The recoil ejection of TiO from the surface of initially bare TiN(100), then modified (added O: 8.4 per nm²) (kick along the outward normal to the group TiO as a whole with ligands that it shared with its neighbours, which has 1 Ti-N, 3 Ti-O and 1 O-Ti bonds to the surface and whose Ti lies 0.25 Å below the highest atom, 0.71 nm² cell at 0 K) was studied in r²SCAN molecular dynamics (remark: not checked against measurements), where its estimated final outward KE of escaped TiO following a recoil of 16.47 eV equals 0.40 eV and its estimated final outward KE of escaped TiO following a recoil of 22.27 eV equals 7.05 eV.